* tetragonal AlGaSb2 [P-4m2]: LDA energy of mixing from GaSb and AlSb in the F-43m structure 4.463 meV/atom